Simulation summary

1. MgPtCuGa (space group F-43m, No. 216): r2SCAN meta-GGA ΔHf -0.50 eV atom⁻¹
2. CaGa2Al6 (space group P4/mmm, No. 123): r2SCAN meta-GGA optical dielectric constant (real part, 633 nm) -18, optical dielectric constant (imaginary part, 633 nm) 43
3. Hf2RhAs (space group P21/m, No. 11): r2SCAN meta-GGA As 4p orbital occupancy per atom 3.8, centre of gravity of the occupied As 4p states with respect to the Fermi energy -4.29 eV
4. K2Pb2Se2S (space group C2/m): r2SCAN+rVV10 closest Pb–Se contact distance 2.78 Å, closest Pb–S contact distance 2.82 Å, closest K–S contact distance 3.11 Å
5. Fe2Co4Zn2C (space group I4/mmm, No. 139): r2SCAN meta-GGA site-resolved magnetic moment (Fe) 2.57 μB, site-resolved magnetic moment (Co) 1.31 μB, site-resolved magnetic moment (Zn) -0.08 μB, site-resolved magnetic moment (C) -0.17 μB
6. SrPdIn3 (space group Pnma, No. 62): r2SCAN meta-GGA resistivity × MFP, worst axis 43.7 ×10⁻¹⁶ Ω m²
7. YbCuGe (space group P63/mmc): r2SCAN meta-GGA resistivity × MFP, worst axis 17.0 ×10⁻¹⁶ Ω m²
8. ZnIn4P4S (space group R3m, No. 160): r2SCAN+rVV10 slope of Eg versus pressure 48.3 meV/GPa, calculated band gap volume deformation potential -3.40 eV, calculated rate of change of the minimum vertical gap with the natural logarithm of volume -3.40 eV, incompressibility K 70.5 GPa